Computed values

Crystal; Space group; Method; Result; observed
KSb(NO₃)F₃; Pbca; r²SCAN; "energy above hull (E_hull) 115 meV atom⁻¹; E_coh per atom 3.86 eV atom⁻¹; mass density 3.33 g/cm3; energy of formation including the spin-orbit interaction -1.701 eV atom⁻¹"; density 3.29 g/cm³ (orthorhombic)
Ba8Pt3Au; R-3m; r2SCAN+rVV10; "5d-projected local density of states at the Fermi level per eV per barium atom 0.69; 5d-projected local density of states at the Fermi level per eV per platinum atom 0.042; 5d-projected local density of states at the Fermi level per eV per gold atom 0.017"; -